Calculations on the gas-phase protolysis Pt(CH3)2CpI + HI → Pt(CH3)CpI2 + CH4 with r²SCAN-D4//ωB97X-D3(BJ) (remark: the same calculation in ωB97M-V missed its lab check on activation energies) yield a H(TS) − ΣH(isolated starting reactants) at 298 K for step 2 of 2 on the singlet path of 82.0 kJ/mol.
With r²SCAN-D4//ωB97X-D3(BJ), we obtain for the gas-phase ligand exchange Co(Me-amd)2 + Al(CH3)3 → Co(Me-amd)(CH3) + Al(Me-amd)(CH3)2 (Me-amd: N,N'-dimethylacetamidinate) (remark: not checked against measurements) a quartet-path TS enthalpy at 298 K, elementary step 2 of 2, from separated reactants of -84.3 kJ/mol.
Calculations on gas-phase PH3 activation by Ru(dmbd)(CO)2 to form the oxidative addition product RuH(dmbd)(PH2)(CO)2 (dmbd: 2,3-dimethylbutadiene) with ωB97M-V//ωB97X-D3(BJ) (remark: this method missed its lab check on activation energies; a lower saddle may exist) yield a H(TS) − ΣH(isolated starting reactants) at 298 K for step 2 of 2 on the singlet path of -45.8 kJ/mol.
With r²SCAN-D4//ωB97X-D3(BJ), we obtain for the gas-phase oxidative addition Rh(EtCp) + H2S → RhH(EtCp)(SH) (remark: the same calculation in ωB97M-V missed its lab check on activation energies) a relative enthalpy of the triplet transition state for step 1 of 2 at 298 K (separated reactants = 0) of -120.6 kJ/mol.